| crystal | case | method | half of the polarisation reversal 2P_s along the c-axis [μC cm⁻²] |
|---|---|---|---|
| wurtzite Al0.67Sc0.33N with Zn on 2.08% of the cation sites and O on 2.08% of the anion sites | stress-free, one quasi-random Al31Sc16ZnN47O cell, uniform polarization reversal through the layered hexagonal structure | DFT-PBEsol | 105.7 |